formula, symmetry, system, method, ¹⁷O NQCC [MHz], atomic spin population (Voronoi partitioning) [electrons]
monoclinic HfO2, P21/c, "Os_Hf, charge +1, spin 3/2, about C1 symmetry, nucleus: O with 1 Os at 1.95 Å and 2 Hf at 2.19 to 2.22 Å, 1.95 Å from the atom with the most spin", r2SCAN on HSE06 geometries, -4.77, 0.185
sapphire (Al2O3), -, "(Ca_Al + Ge_Al) complex, charge +2, spin 1, about C1 symmetry, nucleus: O with 4 Al at 1.88 to 2.15 Å and 1 O at 2.13 Å, 7.14 Å from the atom with the most spin", r2SCAN on HSE06 geometries, -7.27, 0.438
ordered Hf0.5Zr0.5O2, Pc, "(Ti_Hf + H_i) complex, polar orthorhombic phase, Hf and Zr in alternate (001) planes, charge -2, spin 1/2, about C1 symmetry, nucleus: O with 2 Zr at 2.10 to 2.22 Å, 1 Ti at 2.14 Å and 1 Hf at 2.25 Å, 2.14 Å from the atom with the most spin", r2SCAN on HSE06 geometries, -1.67, 0.004